Calculated properties

Hf2TiTe6 (space group P-31m) by PET-OMat-S (machine-learned potential) (remark: doubtful: it includes the strain energy of another functional's geometry) -> E_mix (ref. TiTe2 and HfTe2, both P-3m1) 11.06 meV atom⁻¹